At the TASK level, a Si-site vacancy near SiO2 on Si(001), model #3 (8.8 Å into the Si from interface 2, at a site bonded to 4 Si) (remark: one site in one model; one charge is only metastable; the same calculation in HSE06 missed its lab check) shows a transition level above valence band of Si (+2/+1) of -0.45 eV and a transition level above valence band of Si (+1/0) of -0.17 eV.